DFT results

We ran r2SCAN+rVV10 on an unsupported 8-cation-layer (110) slab cleaved from ferroelectric o-HfO2 (Pca21) (36 Å² surface cell with 1 O chemisorbed on each side in a peroxide configuration, polar along [001]) (remark: not checked against measurements) and found that its distance between cation planes 7 and 8, counting from the side with the higher vacuum potential is 1.326 Å.
When the H-transfer step from adsorbed CNC(CH3)NCHO to the Ir(111) surface, CNC(CH3)NCHO* → CNC(CH3)NCO* + H* is calculated with optB88-vdW//rev-vdW-DF2 (remark: not checked against measurements), the reaction energy with each species adsorbed separately is -0.19 eV.